First-principles data

PBEsol+SOC gives a (001)-oriented surface of orthorhombic Ni$_{3}$V$_{2}$ (space group Cmcm, no. 63) (4.1-Å-thick slab) a surface energy γ of 2.47 J/m^2. r2SCAN+rVV10 gives monoclinic AgAuIn$_{6}$Ni$_{4}$ (space group P2/m, no. 10) a density of states N(E) averaged over approximately E$_{F}$ ± 0.4 eV of 0.433 states/eV per atom.